DFT results

formula, symmetry, system, functional, energy relative to the Cm ordering with 71% unlike pairs [meV atom⁻¹]
indium gallium aluminum arsenide InGaAlAs3, No. 25, -, GFN1-xTB (tight binding), 2.995
Cd3SSeTe, Cm, Cm order with 57% unlike pairs, Stillinger-Weber (force field), 1.136